compound & system & method & remark & result \\
\hline
the reaction N2H4* → NH2NH* + H* on Ir(211) precovered with 1.8 CH2CHCH2 per nm² & 1.09 nm² cell & RPBE//rev-vdW-DF2 & - & barrier height from the adsorbed reactant to the transition state 0.62 eV; E$_{a}$,rev (from separately adsorbed products) 1.31 eV; E$_{TS}$(covered) − E$_{TS}$(clean), both relative to the gas phase 0.50 eV \\
surface reaction AlH(acac)(ads) → AlH(ads) + acac(ads) on Al/Ru-terminated RuAl(110) & acac: acetylacetonate & RPBE//rev-vdW-DF2 & DFT didn't follow the whole path & barrier height from the adsorbed reactant to the transition state 2.48 eV \\
reaction iPr-amd* → CH3CH(CH3)NC(CH3)NC(CH3)CH3* + H* on Al-terminated NiAl(100) & iPr-amd: N,N'-diisopropylacetamidinate & rev-vdW-DF2 & this method missed its lab check & barrier height from the adsorbed reactant to the transition state 0.63 eV \\
reaction Ru(CH2CHCHCH2)(PhEt)* → Ru(CH2CHCCH2)(PhEt)* + H* on Ru(10-15) precovered with 5.9 O per nm² & 1.69 nm² cell, PhEt: ethylbenzene & r2SCAN+rVV10//rev-vdW-DF2 & the same calculation in rev-vdW-DF2 missed its lab check on clean surfaces' barriers; the layer rearranges into a higher form than its reference, and a lower one may exist; the search may have missed a lower arrangement of the layer & barrier height from the adsorbed reactant to the transition state 0.65 eV; TS energy vs. gas-phase reactant -2.67 eV \\
Mo(C$_{6}$H$_{6}$)* → Mo* + C$_{6}$H$_{6}$* on the Mo(321) surface & - & rev-vdW-DF2 & this method missed its lab check; an adsorbate's ring lies on the surface, and has nearly left its metal & barrier height from the adsorbed reactant to the transition state 0.43 eV \\
reaction Rh(cod)(Cp)* → Rh(cyclo[CCH2CH2CHCHCH2CH2CH])(Cp)* + H* on Rh(211) precovered with 1.1 (Cp) per nm² & 1.78 nm² cell, cod: 1,5-cyclooctadiene & rev-vdW-DF2 & this method missed its lab check on clean surfaces' barriers; an adsorbate's ring lies on the surface, and has nearly left its metal & barrier height from the adsorbed reactant to the transition state 0.75 eV \\
reaction Cu(hfac)(cod)* → Cu(hfac)* + cod* on Al-terminated θ-CuAl2(001) precovered with 13.7 H per nm² & 1.83 nm² cell, cod: 1,5-cyclooctadiene, hfac: hexafluoroacetylacetonate & r2SCAN+rVV10//rev-vdW-DF2 & the same calculation in rev-vdW-DF2 missed its lab check on clean surfaces' barriers; the surface itself rearranges; the layer rearranges into a higher form than its reference, and a lower one may exist; an adsorbed state may be short-lived; it may split as it lands; the barrier may be too high, as the path starts above the reactants' lowest state; may include a further rebuilding of the surface; the path may rise further; only an estimate, as no saddle converged; further bonds break past the saddle & barrier height from the adsorbed reactant to the transition state 1.32 eV \\
reaction Zr(CH3)2Cp2* → Zr(cyclo[CCHCHCHCH])(CH3)2(Cp)* + H* on Si-terminated ZrSi2(021) (axes c < a < b) & - & RPBE//rev-vdW-DF2 & a lower path, on which other bonds change too, may exist & barrier height from the adsorbed reactant to the transition state 1.75 eV; TS energy vs. gas-phase reactant 1.83 eV \\
bond cleavage in adsorbed C$_{2}$H$_{2}$ yielding CHC* + H* on the Mo/Si termination of tetragonal MoSi$_{2}$(110) & - & r2SCAN+rVV10//rev-vdW-DF2 & the same calculation in rev-vdW-DF2 missed its lab check & barrier height from the adsorbed reactant to the transition state 1.93 eV; TS energy vs. gas-phase reactant -1.41 eV \\
reaction Hf(cyclo[C(CH2)CHCHCHCH])(MeCp)* → Hf(MeCp)* + cyclo[C(CH2)CHCHCHCH]* on Hf/N-terminated HfN(100) & - & r2SCAN+rVV10//rev-vdW-DF2 & the same calculation in rev-vdW-DF2 missed its lab check; an adsorbate's ring lies on the surface, and has nearly left its metal; the barrier may be far too high, as the path may not begin at the reactant's lowest pose; DFT didn't follow the whole path & barrier height from the adsorbed reactant to the transition state 1.58 eV \\
the reaction Pt(CH3)3(Cp)* → Pt(cyclo[CCHCHCHCH])(CH3)3* + H* on Si-terminated PtSi(011) (axes b < a < c) precovered with 2.5 H per nm² & 1.58 nm² cell & rev-vdW-DF2 & this method missed its lab check on clean surfaces' barriers & barrier height from the adsorbed reactant to the transition state 0.59 eV; E$_{TS}$(covered) − E$_{TS}$(clean), both relative to the gas phase -0.03 eV \\
the reaction SiClCH3* → CH3* + SiCl* on Si/Ti-terminated C54-TiSi2(131) (axes a < b < c) & - & r2SCAN+rVV10//rev-vdW-DF2 & the same calculation in rev-vdW-DF2 missed its lab check & barrier height from the adsorbed reactant to the transition state 1.48 eV \\
dissociation of adsorbed SiI$_{2}$N(C(CH$_{3}$)(NCH(CH$_{3}$)$_{2}$))(CH(CH$_{3}$)$_{2}$) into adsorbed iPr-amd and adsorbed SiI$_{2}$ on Co/Si-terminated CoSi$_{2}$(110) & iPr-amd: N,N'-diisopropylacetamidinate & r2SCAN+rVV10//rev-vdW-DF2 & the same calculation in rev-vdW-DF2 missed its lab check; further bonds break past the saddle & barrier height from the adsorbed reactant to the transition state 0.66 eV \\
elementary step CH$_{3}$NC(CH$_{2}$)NCH$_{2}$* → CH$_{3}$NC(CH$_{2}$)N* + CH$_{2}$* over Al/Cu-terminated η2-CuAl(001) with lattice axes ordered b < c < a & - & RPBE//rev-vdW-DF2 & - & barrier height from the adsorbed reactant to the transition state 1.51 eV \\